{"formula": "ScZrB4", "sg": "#191", "xc": "DFT (r2SCAN)", "V/N [Å3/atom]": 10}
{"formula": "Hg2Mg2Sr", "sg": "#139", "case": "+2.4% equibiaxial strain in (100)", "xc": "HISS", "computed band gap [eV]": 0.0}
{"formula": "Sr2NiI", "sg": "P21/m", "xc": "DFT (r2SCAN)", "remark": "doubtful: it includes the strain energy of another functional's geometry", "E_form [eV/atom]": -0.8}
{"formula": "Fe2USi2", "sg": "#139", "case": "under biaxial strain of +2.25% in the (001) plane, other dimensions fixed", "xc": "SevenNet-l3i5 (machine-learned potential)", "minimum optical phonon frequency ω_min at the Γ point (imaginary modes negative) [1/cm]": 89.82}